At the r2SCAN level, Rh on Si's site in zinc-blende SiGe in F-43m (an ordered alloy, net spin 1 μB at charge 0 and 0 μB at charge -1) (remark: the same atoms are lower as another defect; the carrier changes its orbital on the way; a real capture probably passes through an excited state; from an extrapolated curve; such barriers missed their lab check, and real ones can be far lower) shows a classical capture barrier from the configuration-coordinate curves (electron capture at charge 0) of 0.00 eV and a classical capture barrier from the configuration-coordinate curves (hole capture at charge -1) of 0.43 eV.
At the HSE06 level, N on O's site in monoclinic HfO2 in P21/c (on the O site with 3 Hf neighbours at a mean 2.08 Å, net spin 1 μB at charge +4 and 0 μB at charge +3, in a metastable form at charge +4) (remark: it has rearranged away from the named sites; one charge is never the lowest (negative U); the host also self-traps holes; such barriers missed their lab check, and real ones can be far lower) shows a classical capture barrier from the configuration-coordinate curves (hole capture at charge +3) of 0.01 eV and a Marcus capture barrier (hole capture at charge +3) of 0.01 eV.
According to HSE06, N on O's site in InGaZnO4 in P2/m (with its cations ordered, on the O site with 2 Ga + 2 Zn neighbours at a mean 1.99 Å, net spin 1 μB at charge +2 and 2 μB at charge +1, in a metastable form at charge +1) (remark: one charge is never the lowest (negative U); one charge would lose its carrier to a band; from an extrapolated curve; such barriers missed their lab check, and real ones can be far lower) has a classical capture barrier from the configuration-coordinate curves (electron capture at charge +2) of 0.25 eV, a Marcus capture barrier (electron capture at charge +2) of 0.26 eV, a classical capture barrier from the configuration-coordinate curves (hole capture at charge +1) of 0.97 eV and a Marcus capture barrier (hole capture at charge +1) of 1.31 eV.
At the r2SCAN level, substitutional Pd on the Si site (Pd<sub>Si</sub>) in 4H-silicon carbide (at the h site of Si, total magnetic moment 2 μ_B for q = 0 and 3 μ_B for q = -1) (remark: such barriers missed their lab check, and real ones can be far lower) shows a classical capture barrier from the configuration-coordinate curves (electron capture at charge 0) of 1.05 eV, a Marcus capture barrier (electron capture at charge 0) of 1.27 eV and a Marcus capture barrier (hole capture at charge -1) of 0.92 eV.